First-principles data

compound, case, method, remark, ⁷¹Ga quadrupolar coupling constant C_Q [MHz], electric field gradient asymmetry parameter
amorphous InGaO_x (In/Ga = 1/5), "Ga atom (bonded to 5 O; 3.81 Å from the defect) at interstitial H (charge -1; as H on metal; nearest metals Ga at 1.5 Å, Ga at 2.7 Å, Ga at 2.8 Å, Ga at 2.9 Å and Ga at 3.1 Å)", r2SCAN, "such values missed their lab check; a learned potential made the glass; usually not the lowest form at this charge; the sign means little, as η is near 1", -10.9, 1